Within AM05, Mg2In3 in R-3m (remark: doubtful) is found to have a mean density of states in a window of roughly ±0.2 eV centred on EF of 0.375 states/eV per atom.